Calculated properties

Task: estimate the r²SCAN result for Cm2SeF4 (space group R-3m).
Answer: Cm-site μ_spin magnitude (incl. SO coupling) 6.29 Bohr magnetons

Q: What does r²SCAN give for YCu8Ag3 (space group R3m)?
A: The ρλ figure of merit along the worst transport axis is 18.7 ×10⁻¹⁶ Ω m².

Task: estimate the r²SCAN result for MgVPt6 (space group P4/mmm).
Answer: ⟨μ_spin(V)⟩ including induced moments 0.77 Bohr magnetons

Task: estimate the r²SCAN result for ScZrCoRh (space group F-43m).
Answer: cell volume per atom 17 Å3/atom

Task: estimate the r²SCAN result for NiMnSe3 (space group R-3).
Answer: Mn NQCC (absolute value) 3.43 MHz, highest-frequency Mn NQR line 1.03 MHz, Vzz(Se) -14.1 ×10²¹ V/m² and Se quadrupolar asymmetry parameter ηQ 0.53

Task: estimate the r²SCAN+rVV10 result for K2CdGeBr6 (space group R3).
Answer: cell volume per atom 31 Å3/atom

Task: estimate the r²SCAN result for Ti5NiPd4 (space group P4/mmm).
Answer: interband contribution to ε2 at 0.5 eV 91, interband contribution to ε2 at 0.75 eV 49, interband contribution to ε2 at 1 eV 34, interband contribution to ε2 at 1.25 eV 28, interband contribution to ε2 at 1.5 eV 21 and interband contribution to ε2 at 2 eV 15

Q: What does r²SCAN give for TiCuAl (space group P-62m)?
A: The reflectivity at 450 nm is 50 %, the reflectivity at 550 nm is 54 %, the reflectivity at 633 nm is 56 % and the reflectivity at 650 nm is 57 %.

Task: estimate the r²SCAN result for Fe3Co3Ni2 (space group Immm).
Answer: nearest-neighbour bond length d(Fe–Ni) 2.39 angstrom, nearest-neighbour bond length d(Co–Ni) 2.43 angstrom and nearest-neighbour bond length d(Fe–Co) 2.45 angstrom

Task: estimate the r²SCAN shifted to the HSE06 gap result for Mg3V2O8 (space group Cmce).
Answer: direct absorption edge (α = 1 μm⁻¹) 5.05 eV, calculated onset–gap separation (E_onset − E_gap) 0.09 eV, direct absorption edge (α = 10 μm⁻¹) 5.21 eV, coefficient of direct absorption for 589 nm light 0.00 per μm and ideal solar cell efficiency η (thickness L = 0.5 μm, direct absorption) 0.0 %

Q: What does r²SCAN give for Mn2Co4Ga2C (space group I4/mmm)?
A: The relative change in magnetic moment per unit volumetric strain, (dM/M)/(dV/V) is 0.40 and the bulk modulus −V(∂P/∂V) is 198 GPa.

Task: estimate the r²SCAN+U shifted to the HSE06 gap result for LiNiIrF6 (space group P42nm).
Answer: refractive index for 589 nm light polarised normal to the c axis 1.64 and index of refraction along c at a wavelength of 589 nm 1.68

Q: What does r²SCAN give for half-Heusler HfCoSb (space group F-43m)?
A: The incompressibility is 153 GPa.

Q: What does r²SCAN give for LiZr2(AsO4)3 (space group R-3c)?
A: The Vzz(Li) is 0.019 ×10²¹ V/m², the Li quadrupolar asymmetry parameter ηQ is 0.00, the Li NQCC (absolute value) is 0.018 MHz, the highest-frequency Li NQR line is 0.009 MHz, the Vzz(Zr) is -0.86 ×10²¹ V/m² and the Zr quadrupolar asymmetry parameter ηQ is 0.00.

Task: estimate the r²SCAN + SOC result for Rb3Zr2P5S18 (space group Cc).
Answer: spin-orbit-induced spin splitting in the valence band 0.00 meV and spin splitting ΔCB 0.00 meV

Q: What does r²SCAN+rVV10 give for C14H14N8S4 (space group P21/c)?
A: The 2p-projected electron count per C site in the occupied bands is 2.5, the carbon 2p band centre (filled states only, valence band top at zero) is -5.52 eV, the 1s-projected electron count per H site in the occupied bands is 0.6, the hydrogen 1s band centre (filled states only, valence band top at zero) is -7.14 eV, the 2p-projected electron count per N site in the occupied bands is 3.6 and the nitrogen 2p band centre (filled states only, valence band top at zero) is -5.52 eV.